First-principles data

Co substituting for Zn in Cu2ZnGeTe4 (space group I-42m) (1 in 4) was studied in SCAN+rVV10 (remark: doubtful: it includes the strain energy of another functional's geometry), where its ΔE_sub equals 0.83 eV.
The (10-10) facet of hexagonal FrMnBr3 (francium manganese bromide) (space group P6_3/mmc, no. 194) (19.8 Å film) was studied in r2SCAN meta-GGA (remark: not the ground state), where its net spin moment equals 1.00 μB per atom.
A S(P) center (next to 3 Ga and 1 In) in trigonal ordered In0.5Ga0.5P0.375As0.625 (space group P3m1, no. 156) (1 in 9) was studied in r2SCAN+D3(BJ)-ATM, where its ΔE_sub equals 0.17 eV.
Within r2SCAN+SOC, the (0 0 1) facet of orthorhombic Pd8Zn2As (palladium zinc arsenide) (space group Immm, no. 71) (19.7 Å film) is found to have a computed Eg of 0.00 eV.
P substituting for Si (site 1 of 5) in Ge8Si5C3 (space group Cm) (1 in 15) was studied in r2SCAN meta-GGA, where its unit cell dimension a equals 6.346 Å, its b equals 3.663 Å, its cell length c equals 24.34 Å, its average nearest-neighbor distance at the 4-coordinate dopant site equals 2.305 Å and its relative variation of the volume per atom equals -0.331 %.
orthorhombic Ag2GeS3 (space group Imm2, no. 44) was studied in r2SCAN meta-GGA, where its formation energy from the elements equals -0.28 eV atom⁻¹. Measurements on Ag2GeS3 (Cmc21) find a formation enthalpy of -198 kJ/mol (298 K, EMF).
Within GGA-PBEsol, the (110) surface of NiMoO4 (space group Cmcm) (14.1 Å film) is found to have an EA of 4.50 eV.
monoclinic intermetallic Mg9LaSc2 (space group C2/m, no. 12) was studied in r2SCAN+SOC, where its mean density of states in a window of roughly ±0.4 eV centred on EF equals 0.832 states/eV per atom.
Within GGA-PBEsol, Pd5Sn (space group C2/m) is found to have a V/N of 15.3 Å3/atom.
Cs2PdAuO4 (space group Amm2) was studied in HSE06 hybrid DFT, where its mean density of states in a window of roughly ±0.4 eV centred on EF equals 0.343 states/eV per atom.
Within DFT-LDA, MgLa2Cu3Zn4 (space group P-4m2) is found to have a mean density of states in a window of roughly ±0.4 eV centred on EF of 0.724 states/eV per atom.
Within SevenNet-l3i5 (machine-learned potential), monoclinic intermetallic Ir5Pt3Ni2 (space group Cm, no. 8) is found to have a GH of 89.22 GPa, a Young's modulus (Voigt–Reuss–Hill average) of 237.7 GPa, a max. Γ phonon freq. (computed cell) of 232.7 cm-1, an alloy formation enthalpy from the R-3m parent compounds Ir4Ni and Pt4Ni of 13.84 meV/atom, a Poisson's ratio νH in the Hill approximation of 0.332 and a polycrystalline P-wave velocity of 4.288 km s⁻¹.